Computed values

crystal & symmetry & system & theory & remark & energy of substitution [eV] \\
\hline
CaS$_4$Sn$_3$ & Cmmm & sulfur-site phosphorus (next to 2 Ca and 4 Sn), site fraction 1/16 & DFT-PBEsol & - & 1.41 \\
4H-SnS2 & P63mc & Zn substituting for Sn, 1 in 8 & DFT-HSE06 & doubtful: it includes the strain energy of another functional's geometry & 2.67 \\